DFT results

zinc-blende GaAs (space group F-43m), vacancy of As next to a vacancy of Ga, charge +1, spin 1/2, about Cs symmetry, nucleus: As with 4 Ga at 2.45 to 2.47 Å, 4.08 Å from the atom with the most spin, mean of 2 alike by DD-PBE0 on HSE06 geometries (remark: sensitive to the k-mesh) => quadrupole coupling constant e²qQ/h of ⁷⁵As 14.9 MHz, Voronoi atomic spin population ρ 0.044 electrons
α-quartz SiO2 (space group P3221, No. 154), nitrogen-on-oxygen substitution neighboring an arsenic-on-silicon substitution, charge -1, spin 1/2, about C1 symmetry, nucleus: As with 1 N at 1.70 Å and 3 O at 1.80 to 1.95 Å, part of the defect and with the most spin by HSE06 (remark: this charge is never the stable one) => quadrupole coupling constant e²qQ/h of ⁷⁵As -208 MHz, nuclear quadrupole coupling asymmetry η 0.25, Voronoi atomic spin population ρ 0.379 electrons, integrated s spin density inside the atomic PAW sphere 0.150 electrons, atomic p spin population ρp (PAW sphere) 0.110 electrons, d-orbital spin population in the atom's PAW sphere 0.008 electrons